NiAuO2(NO3) (space group P2_1/c) was studied in r2SCAN+rVV10, where its formation energy equals -0.4 eV per atom.

GeSb2Se5 (space group P-1) was studied in r2SCAN+rVV10, where its formation energy equals -0.2 eV per atom.

Within r²SCAN, Ag2Fe4S7 (space group P2_1) is found to have a formation energy of -0.4 eV per atom.

Within r²SCAN, Cs20P6SI14 (space group P-3) is found to have a formation energy of -1.4 eV per atom.